Within DFT-r2SCAN, YGa4Al [Pmma] is found to have a R at λ = 450 nm of 76 %, a R at λ = 550 nm of 77 %, a R at λ = 633 nm of 76 % and a R at λ = 650 nm of 76 %.

Within DFT-r2SCAN, orthorhombic sodium zinc rhodium fluoride (Na2ZnRhF7) [Imma, no. 74] is found to have a n(Zn 3d) per atom summed over filled states of 9.9, a barycentre of the filled part of the Zn 3d band referenced to the valence band edge E_v of -4.17 eV, a n(Rh 4d) per atom summed over filled states of 7.1, a barycentre of the filled part of the Rh 4d band referenced to the valence band edge E_v of -1.72 eV, a n(F 2p) per atom summed over filled states of 5.7 and a barycentre of the filled part of the F 2p band referenced to the valence band edge E_v of -4.23 eV.